Formula & Space group & Method & Result \\
\hline
Hg2Zn4SSe5 & Cm & HSE06 hybrid DFT & density 6.144 g/cm³; mean distance to the nearest neighbour 2.463 Å; lattice constant a 13.62 Å; lattice constant b 4.101 Å; lattice constant c 11.68 Å; β of the conventional cell 115.4 ° \\
Hg₂Pb₂SeTe₃ & Pmm2, orthorhombic & r2SCAN meta-GGA & density 8.709 g/cm³; mean distance to the nearest neighbour 3.034 Å; lattice constant a 4.441 Å; lattice constant b 6.221 Å; lattice constant c 8.815 Å; mean distance from the Hg site to its 6 nearest neighbours 3.084 Å \\